Task: estimate the r2SCAN result for hexagonal NiGaO3 in #194.
Answer: density 5.881 g/cm^3, average nearest-neighbor distance 1.938 Å, cell length a 3.138 Å, c-axis lattice parameter 11.68 Å and average nearest-neighbor distance at the 6-coordinate Ni site 2.022 Å